Computed values

Crystal; Space group; System; Theory; Remark; Result; measured
C4H7BrINS2; Cc; at 3 GPa; DSH; -; calculated minimum direct band gap 4.310 eV; -
C12Br8N4S2; C2/m; on the lattice of C12Cl8N4S2; r2SCAN+D3(BJ); doubtful: the gap is so narrow that the bands may be crossed or inverted; calculated minimum direct band gap 0.040 eV; -
Sr3WO6; Fm-3m; on the lattice of Ba3WO6; GGA-PBEsol; -; calculated minimum direct band gap 2.620 eV; -
Sn6H18F2N2Pd; C2/m; at p = 3 GPa; r2SCAN+rVV10; -; calculated minimum direct band gap 2.235 eV; -
Sn2Te3; P1; +1% (001) biaxial strain, out-of-plane dimension fixed; SOGGA; -; calculated minimum direct band gap 0.533 eV; -
SrCaBi4O8; Cm; -; rev-vdW-DF2; -; calculated minimum direct band gap 2.623 eV; -
Tl2Li2SeTe; P4mm; on the lattice of K2Li2SeTe; r²SCAN; -; calculated minimum direct band gap 1.387 eV; -
ZrTi3O8; Pm; uniaxial strain ε = -2.4% along [010]; GGA-PBEsol; -; calculated minimum direct band gap 2.789 eV; -
Mg4SnSiO8; P3m1; -; DD-RSH-CAM; -; calculated minimum direct band gap 6.849 eV; -
C6H3Cl3; C2/c; -; HSE06+D3; -; "calculated minimum direct band gap 4.865 eV; direction-averaged hole mass m_h (harmonic mean) 2.135 m_e"; -
ZnGaAlS4; I-4; (001)-plane biaxial strain: +2.4%; GGA-PBEsol; -; calculated minimum direct band gap 2.717 eV; -
SrCa2In4O9; R32; -; GW (G₀W₀@PBE); -; calculated minimum direct band gap 2.862 eV; -
Zn3S2Se; P63mc; -; B3PW91; -; calculated minimum direct band gap 3.154 eV; -
Rb2LiAuH6; I4/mmm; uniaxial strain ε = -1% along [100]; HSE; -; calculated minimum direct band gap 3.842 eV; -
hanawaltite (Hg7O3Cl2); -; -; r²SCAN; -; calculated minimum direct band gap 1.253 eV; -
SnInBiTe4; -; nanosheet, uniaxial Δa/a_0 = +1%, with a the shortest lattice vector; GGA-PBEsol; -; calculated minimum direct band gap 0.644 eV; -
Ca3WO6; Fm-3m; -; r²SCAN; -; calculated minimum direct band gap 3.281 eV; -
H4SnNCl3; R3; -; HSE; -; calculated minimum direct band gap 2.940 eV; -
Ba2HgAs2; Cmc21; (001)-plane biaxial strain: -1.6%; r²SCAN; -; calculated minimum direct band gap 0.336 eV; -
NaBiTi2O6 (BNT); P4mm; -; HISS; -; "calculated minimum direct band gap 5.196 eV; modulus of rigidity (Hill average) 38.58 GPa; VRH-averaged elastic modulus E 98.15 GPa; E − E(C2/c) -41.10 meV per atom; Poisson's ratio (Hill) 0.272; polycrystalline longitudinal sound velocity 4.686 km/s"; Na0.5Bi0.5TiO3 (alloy, R3c): optical gap 3.03 eV (ceramic, direct-gap Tauc extrapolation, UV-visible Tauc plot)
C10H8As3O6Ta; C2; -; HSE12; -; calculated minimum direct band gap 2.799 eV; -
Sn3TeSe5; R3; -; HSE06+D3(BJ); -; calculated minimum direct band gap 1.153 eV; -
CsRbK2Pt2Te4; C2; (010)-plane biaxial strain: -0.5%; DD-r2SCANH+SOC; -; calculated minimum direct band gap 2.386 eV; -
Ag2SrCaMg2Si2N6; C2; -; HSE; -; "calculated minimum direct band gap 2.695 eV; direction-averaged hole mass m_h (harmonic mean) 1.326 m_e"; -